Computed values

1. CO adsorbed on Sc/Si-terminated ScSi(010) (axes c < a < b): detailed balance with unit sticking on rev-vdW-DF2 (remark: this method missed its lab check on binding energies; the program warned about an electronic state) log10 of the rate constant for desorption in s⁻¹ at 200 °C -1.0, log10 of the rate constant for desorption in s⁻¹ at 300 °C 1.9, log10 of the rate constant for desorption in s⁻¹ at 400 °C 4.0
2. wurtzite InN (P63mc), Mg on In's site: r2SCAN net atomic charge of Mg from Bader analysis, defect charge state -1 1.70 e
3. gaseous SiPh(OMe)2, name: dimethoxo(phenyl)silicon: ωB97M-V without VV10//ωB97X-D3(BJ) (remark: not checked against measurements) mean static electronic polarizability ⟨α⟩ 20.4 Å3
4. bare W(110), C atom (in CO; bonded to O, and to 3 W of the surface) of the adsorbed product of the step Mo(CO)6 → Mo(CO)5* + CO*, coverage 0.88 per nm²: RPBE ΔSCF on r²SCAN+rVV10 geometries (remark: its lab check passed, but had no case like this; the product may have lower forms) C 1s binding energy (referenced to the Fermi level, calibrated to one measured line) 284.64 eV
5. ZrO2:Ti (Pca2₁, Ti on 6.25% of cation sites), (001)-oriented film, ε = +3% (biaxial), one Zr30Ti2O64 special quasirandom structure, monodomain, x1 along the long cell axis, x3 along P referenced to fluorite: r²SCAN+rVV10 (remark: not checked against measurements) stiffness coefficient C44 75 GPa, stiffness coefficient C55 20 GPa, stiffness coefficient C66 71 GPa
6. amorphous SiO2 film surface with an areal OH density of 4.1/nm², (dimethylamino)dimethyl(octyl)silane adsorbed, 2.90 nm² periodic slab, gas held at 10 Pa: transition-state theory on HSE06-D3(BJ)//r²SCAN+rVV10 (remark: not checked against measurements; crowded by its periodic images; one patch of a glass that a learned potential made; the slab has a lower form) base-10 logarithm of the equilibrium fractional coverage of the intact adsorbate at 250 °C, without reactions -2.4
7. HCl adsorbate on a clean RuO2(110) substrate, coverage 0.85 per nm², reacted: split into Cl (on Ru) and H (on O), 1 Cl-H bond opened: r²SCAN+rVV10 (remark: the slab's magnetism is unchecked; the slab's magnetism is probably much exaggerated) non-local van der Waals contribution to the adsorption energy -0.20 eV
8. Ta(CH2) adsorbed on Al-terminated Al3Ta(110): rev-vdW-DF2 net Bader charge of the adsorbate -0.82 e, ΔΦ_ads at an area of 1.4 nm² per adsorbate 0.04 eV, ω_max of the adsorbate (harmonic) 3024 cm-1
9. OH-terminated a-WO3 (4.1 OH/nm²) as a model for tungsten native oxide, inhibitor layer of butanethiol (bound by BuSH + OH* → C4H9S* + H2O), 1.46 nm² periodic slab, molecular surface concentration 0.7 nm⁻²: r²SCAN+rVV10 (remark: one patch of a glass that a learned potential made; this layer may not form) mean S–W bond distance between adsorbate and surface 2.39 Å, Bader charge of the largest adsorbed moiety of a molecule, averaged over the molecules -0.29 e, difference in cell dipole moment, inhibited minus uninhibited surface (positive if its positive end points outward) 0.15 e Å
10. gas-phase electron–CHCl collision process yielding the CH⁺ fragment ion, a neutral Cl atom and 2 free electrons: r²SCAN-D4//ωB97X-D3(BJ) (remark: a ground state's spin is unsure) thermodynamic threshold energy at 0 K 15.27 eV
11. gas-phase dissociation HfCp2H → HfCp2 + H: B2GP-PLYP-D3(BJ)//ωB97X-D3(BJ) (remark: not checked against measurements; a ground state's spin is unsure) energy required to break the bond at T = 0 K 3.33 eV
12. CC(O)O adsorbate on Ru(10-15): optB88-vdW//rev-vdW-DF2 (remark: the same calculation in rev-vdW-DF2 missed its lab check) formation energy E_f with respect to gaseous CH4, H2O and H2 1.75 eV
13. HfN (Fm-3m), Al diffusing by the vacancy mechanism, substitutional on the Hf site, paired with a Hf vacancy, chemical potentials limited by the elemental phases or spontaneous vacancy formation, competing compounds neglected: r2SCAN (remark: this method missed its lab check; diffusion in real samples may be far faster) Q with thermal equilibrium vacancies (Hf-rich limit) 4.94 eV, Q with thermal equilibrium vacancies (N-rich limit) 4.05 eV
14. AlMeCl2 adsorbed on Si(100)-(2×1), with one Cl on each dimer atom, coverage 0.85 per nm², reacted: split into AlCl3 (with Cl from the surface, unbound) and CH3 (on Si), 1 Al-C bond opened: ωB97M-V//r²SCAN+rVV10 (remark: not checked against measurements; counts from the monomer, though the vapour can be largely dimers; other products may be lower) reactive adsorption energy from the gas (negative if exothermic) -1.09 eV
15. C2H4 adsorbed on Al/Ni-terminated NiAl(110) precovered with 6.4 Al(CH3) per nm², 0.94 nm² cell: optB88-vdW//rev-vdW-DF2 (remark: the same calculation in rev-vdW-DF2 missed its lab check on clean surfaces) E_ad (negative = bound) -0.21 eV
16. amorphous 2:1:2 indium-gallium-zinc oxide, O atom (bonded to 1 In and 2 Ga; 3.84 Å from the defect) at interstitial H (charge -1; as a hydroxyl; nearest metals Ga at 2.5 Å, Ga at 2.6 Å, Zn at 2.7 Å, Zn at 2.7 Å and Zn at 3.0 Å): LAK on r²SCAN geometries (remark: such values missed their lab check; a learned potential made the glass; it may ionize in a larger cell; metals trap two of the electrons, and in HSE06 such forms are almost never as stable as charge +1; includes a lasting rearrangement of the glass) C_Q(¹⁷O) 2.78 MHz